Formula & System & Functional & Remark & TS energy (relative to the isolated molecule and bare glass) [eV] & Activation energy E$_a$ from the lowest-energy pre-reaction state at the bond [eV] \\
\hline
amorphous phase of HfAl$_2$O$_5$ & reaction Hf-O + H2 → Hf-H + H-O of one molecule with one Hf-O bond, at a 2.07 Å bond chosen for low product energy, attacked Hf: 7 O, leaving O: 2 Al + 1 Hf at 103° and 104° to the bond & r2SCAN+rVV10 & barely checked against measurements; a learned potential made the glass; probably about 0.2 eV too low, to judge by coupled cluster on molecules; the search is unsure in glasses with a metal; the attacked bond doesn't fully break; a higher saddle may lie on the way & 1.58 & 1.04 \\